Simulation summary

Within PBEsol+DMFT, Co on the Pt site (Co_Pt) in tetragonal Ga2Ni5Pt (I4/mmm) (site fraction 1/4) is found to have a largest lasting moment of a d shell in the paramagnet of 1.058 μB and a largest instantaneous moment of a d shell of 1.631 μB.